Computed values

C10H10N2O2S [Cc]
functional: r2SCAN+rVV10
number of electrons in occupied 2p states per C atom: 2.6
occupied C 2p band centre relative to the VBM: -5.20 eV
number of electrons in occupied 1s states per H atom: 0.6
occupied H 1s band centre relative to the VBM: -5.85 eV
number of electrons in occupied 2p states per O atom: 4.3
occupied O 2p band centre relative to the VBM: -4.26 eV

SrLa2Te3 [Immm]
functional: r2SCAN+rVV10
CIE L*: 40
color coordinate a*: 17
yellowness (b*): -11
C*: 21